Calculated properties

- Hf<sub>2</sub>MnGa (P4/mmm, #123): r2SCAN nearest neighbours (Hf–Mn) 2.74 Å, nearest neighbours (Hf–Ga) 2.85 Å
- Ba<sub>2</sub>AgSn (Fm-3m, #225): r2SCAN nearest neighbours (Ba–Ag) 3.62 Å, nearest neighbours (Ba–Sn) 3.62 Å
- CaZnAs<sub>2</sub> (P4/nmm, #129): r2SCAN nearest neighbours (Zn–As) 2.55 Å, nearest neighbours (As–As) 2.80 Å, nearest neighbours (Ca–As) 3.06 Å
- Ca<sub>2</sub>Ir<sub>12</sub>P<sub>7</sub> (P-3, #147): r2SCAN nearest neighbours (Ir–P) 2.29 Å, nearest neighbours (Ca–P) 2.97 Å
- K<sub>4</sub>CdZnGe<sub>2</sub> (C2/m, #12): r2SCAN nearest neighbours (Zn–Ge) 2.42 Å, nearest neighbours (Cd–Ge) 2.59 Å, nearest neighbours (K–K) 3.56 Å
- ZnIn<sub>2</sub>Bi (P4/mmm, #123): r2SCAN+rVV10 nearest neighbours (Zn–In) 2.99 Å, nearest neighbours (Bi–Bi) 3.37 Å
- SrCdInBr5 (C2/c): r2SCAN+rVV10 nearest neighbours (Cd–Br) 2.61 Å, nearest neighbours (Sr–Br) 2.94 Å, nearest neighbours (In–Br) 3.06 Å
- SrAg2ZnGa (Imm2): r2SCAN nearest neighbours (Ag–Zn) 2.58 Å, nearest neighbours (Zn–Ga) 2.61 Å, nearest neighbours (Sr–Ag) 3.40 Å